DFT results

PET-OMat-S (machine-learned potential) predicts that TiCo [#221] (ε_biax = -4.5% in the (001) plane) has an atomic volume of 13 Å³/atom.